Calculated properties

With r²SCAN+rVV10, we obtain for a surface Mo atom (bonded to 10 Mo, and to 2 C of the adsorbate; level with the adsorbate-free surface's top heavy atom) beside intact adsorbed Mo(CO)6 on clean (110) surface of molybdenum (adsorbed at a surface density of 0.89 × 10¹⁴ per cm²) (remark: partly dissociated, with a bond stretched by over 18%) a shortest Mo–Mo bond length of 2.64 Å, a d_max(Mo–Mo) of 3.34 Å, a shortest surface–adsorbate Mo–C distance of 2.05 Å and a longest Mo–C bond length to the adsorbate of 2.62 Å.